According to DFT-PBEsol, Mg$_{2}$Zn$_{3}$Se$_{5}$ in I$\bar{4}$m2, no. 119 has a volume per atom of 23.8 Å³/atom.

At the DFT-r2SCAN level, TiNiP(001) surface in Pnma, no. 62 (t$_{film}$ = 6.9 Å) (remark: doubtful: the cells may be in different spin or electronic states, so their differences needn't come from the stated change) shows a density of states within about 0.2 eV of the Fermi energy of 0.550 states/eV per atom.

According to DFT-r2SCAN, CrNbCN in R3m, no. 160 has a net magnetization of 0.50 Bohr magnetons per atom.

According to optB86b-vdW, the (101) surface of TiBi2 in I4/mcm (6.7 Å film) has a density of states within about 0.2 eV of the Fermi energy of 0.772 states/eV per atom.

According to DFT-HSE06, HfZrAg(100) surface in P4/nmm, no. 129 (t$_{film}$ = 4.6 Å) has a work function φ of 3.36 eV.

At the r2SCANh level, Zn$_{31}$CdS$_{20}$Te$_{12}$ in P3m1, no. 156 shows a computed largest energy gap near the Fermi level of 1.210 eV and a computed HOMO-LUMO energy gap ΔE$_{HL}$ of 1.210 eV.

According to DFT (LDA), a substitutional Fe impurity at the Co site in Heusler Co$_{2}$MnGa (1 in every 16 substituted) (remark: doubtful) has a density of states within about 0.4 eV of the Fermi energy of 0.794 states/eV per atom, an electron spin polarization in an energy window around E$_{F}$ of 57.69 %, a total magnetic moment per cell of 31.46 μ_B and a maximum local spin moment of 2.650 μ_B.

According to DFT-PBEsol, LaZnGe in I$\bar{4}$m2, no. 119 has a volume per atom of 22.3 Å³/atom.

According to DFT-PBEsol, a (110) surface slab of K$_{2}$NaZnF$_{6}$ (film thickness ~9 Å) has a work function φ of 7.59 eV.

At the DFT-HSE06 level, Ca$_{6}$CuPd$_{2}$Au$_{3}$ in Cmmm, no. 65 shows a volume per atom of 23.5 Å³/atom.

According to MS-PBEl, a WRb2Br6(111) slab in Fm-3m (17.9 Å thick film) (remark: doubtful: it includes the strain energy of another functional's geometry) has a surface energy of 0.03 J/m².

According to SevenNet-l3i5 (machine-learned potential), the (100) surface of KNaNbOF5 in P4/nmm (6.0 Å film) has a surface energy of 0.24 J/m².

At the DFT-r2SCAN level, Ti5Al2CN2 in R-3m shows a density of states within about 0.4 eV of the Fermi energy of 0.427 states/eV per atom.

According to DFT-PBEsol, CrIr(101) surface in P4/mmm, no. 123 (t$_{film}$ = 4.3 Å) has a density of states within about 0.2 eV of the Fermi energy of 1.003 states/eV per atom.

According to DFT-PBEsol, BaHfP2 in R-3m has a ΔH$_{f}$ of -1.15 eV per atom.

At the DFT-HSE06 level, a substitutional I impurity at the Cl site (6-fold site) in Cs$_{2}$ScCl$_{5}$ in P4/mmm, no. 123 (1 in every 20 substituted) (remark: doubtful: it includes the strain energy of another functional's geometry) shows a substitutional energy of 1.48 eV.